Calculations on a (110)-oriented AlRhIrMg surface [F-43m] (film 8.5 angstroms in thickness) with HSE06 (remark: doubtful: it includes the strain energy of another functional's geometry) yield a surface energy of 2.20 J/m². Calculations on TiCu2F6 [P-31m] with PBE0 yield an onset of strong absorption (10 per μm) of 3.352 eV, a reflectance at 589 nm of 14.52 %, a refractive index at 589 nm of 2.231, an extinction coefficient at 589 nm of 0.000, a refractive index at 193 nm of 0.775 and an extinction coefficient at 193 nm of 0.370. With PET-OMAD-S (machine-learned potential), we obtain for Cu2RuSc8 [C2/m] a shear modulus (Hill average) of 36.20 GPa, a Young's modulus (Hill average) of 93.86 GPa, a Poisson's ratio (Hill average) of 0.296, a longitudinal speed of sound in a polycrystal of 5.248 km/s, a transverse speed of sound in a polycrystal of 2.823 km/s and an elastic Debye temperature of 348.4 K. Calculations on Hf substituting for Ta in Zr2TaRh [P4/mmm] (1 in 8) with PET-MAD-S 1.6 (machine-learned potential) yield a substitution energy of -0.08 eV. Calculations on a Zr-for-La substitution (Zr(La)) (next to 1 Ag and 2 Rh) in AgRh5La8 [I-4] (1/16 substitution) with r²SCAN yield a density of states within about 0.4 eV of the Fermi level of 0.684 states/eV per atom. Calculations on a Mo-for-Hf substitution (Mo(Hf)) in Nb2HfP [Cmcm] (1/6 substitution) with vdW-DF2 yield a density of states within about 0.4 eV of the Fermi level of 0.526 states/eV per atom. With r²SCAN, we obtain for a Zn-for-Fe substitution (Zn(Fe)) in C15 Fe2Yb (1/16 substitution) a density of states within about 0.4 eV of the Fermi level of 2.258 states/eV per atom, a spin polarisation near the Fermi level of -80.40 %, a net spin moment of the cell of 35.28 μB and a largest spin moment on one atom of 2.634 μB. Calculations on a W-for-Zr substitution (W(Zr)) (site 1 of 4) in MoZr4HfN6 [P3m1] (1/16 substitution) with r²SCAN yield a substitution energy of 2.88 eV. With HSE06, we obtain for a (110)-oriented PdFr2H6 surface [Fm-3m] (film 9.6 angstroms in thickness) a surface energy of 0.15 J/m². With WC, we obtain for a (001)-oriented La2NTe surface [P4/nmm] (film 9.3 angstroms in thickness) a surface energy of 0.44 J/m². Calculations on a (110)-oriented YLiS2 surface [I4_1/amd] (film 9.5 angstroms in thickness) with HISS (remark: doubtful: it includes the strain energy of another functional's geometry) yield a surface energy of 1.01 J/m². Calculations on a (101)-oriented film of Al5Ni2PtCo2 (thickness ≈ 8 Å, indices referred to the ordered cell) with r²SCAN yield a magnetic moment of 0.18 μB per atom. With PBEsol, we obtain for SnCd3Se4 [I-42m] a formation energy of -0.43 eV per atom. With HSE06+D3(BJ), we obtain for InGeTe3 [P-31m] an electron effective mass of 0.31 electron masses. Calculations on a P-for-Te substitution (P(Te)) (site 1 of 3) in Cd5MgTe6 [P-4m2] (1/12 substitution) with HSE06 (remark: doubtful) yield a net spin moment of the cell of 0.250 μB and a largest spin moment on one atom of 0.046 μB. With r²SCAN, we obtain for a (110)-oriented B1 NpSe surface (film 10.1 angstroms in thickness) a work function of 2.69 eV.